[AK13] HfS2 in #12 (remark: doubtful): electron effective mass m* = 0.68 m_0
[HSE06+D3] ZrS2 in #166, two-dimensional crystal, 2 layers: electron effective mass m* = 0.48 m_0
[r2SCAN] InCuMg2S4 in #121: electron effective mass m* = 0.23 m_0
[SG4] ordered MgAl0.5Ga1.5O4 in #166: electron effective mass m* = 0.30 m_0
[TASK] BeCuAgCl4 in I-4: electron effective mass m* = 0.45 m_0
[rVV10] TlO3Cl in #160: electron effective mass m* = 0.63 m_0
[revTPSS] Rb2Se5 in #12: electron effective mass m* = 0.69 m_0
[vdW-DF-cx] SrGeN2 in #122: electron effective mass m* = 0.28 m_0
[HSE06] V2ScLuO8 in #82 (remark: doubtful): electron effective mass m* = 2.10 m_0
[r2SCAN] MgCu2SiS4 in Pmn21: electron effective mass m* = 0.27 m_0
[rev-vdW-DF2] ordered CuSbSe0.5S0.5Te in #10 (remark: doubtful: the gap is so narrow that the bands may be inverted): electron effective mass m* = 0.08 m_0
[HSE12] SbTeBr in P3m1, sheet, 2 layers: electron effective mass m* = 0.19 m_0